Compound	Symmetry	System	measured	Theory	Remark	Calculated band-gap energy [eV]
ZrWNbS₆	-	freestanding sheet	-	DFT (r2SCAN)	-	0.00
C11Si	Cm	-	-	hybrid DFT (HSE06)	-	3.14
Ge2ZrTiO6	Pmm2	at 3 GPa	-	rVV10	-	1.51
Ag₂GeO₂	C2/c, No. 15	-	-	r²SCAN+rVV10	-	1.48
MoSe2	-	sheet	-	HSE06@PBE	doubtful: the step to a band edge, which was taken from another method's bands, may not hold here	2.14
Ga₇InSe₇S	P3m1, No. 156	shear strain of +0.75% between the [11̄00] and [0001] directions	-	HSE06@PBE	-	1.61
AlInSb₂	P4̄m2, No. 115	(001)-plane biaxial strain: -2.25%	-	GW (G0W0@PBE)	-	1.03
PbBaF₄	P4/nmm, No. 129	-	-	r²SCAN+D3(BJ)	-	4.63
Zn₄CdMgS₆	R3m, No. 160	(112̄0)-plane biaxial strain: +0.5%	-	DFT-LDA	-	1.56
Sn₄Ni₅Co₃V₄	P4̄3m, No. 215	-	-	DFT (PBE)	-	0.00
Ga₂BP₃	Imm2, No. 44	-	-	PBE0@PBE	-	2.21
In₂Cu₃ScO₆	C2/m, No. 12	-2.25% [100] uniaxial strain	-	DFT (PBE)	-	0.86
Pt₂SnSe₆	P3̄m1, No. 164	(0001)-plane biaxial strain: +3%	-	optB88-vdW	-	0.00
TiF₃	-	freestanding sheet, biaxial in-plane strain ε = +2%	-	WC	-	0.00
wurtzite CdS	P63mc	-	band gap 2.45 eV (wurtzite)	PBE0@PBE	-	2.85
Au2HfS3	Cc	-	-	HSE06@PBE	-	3.02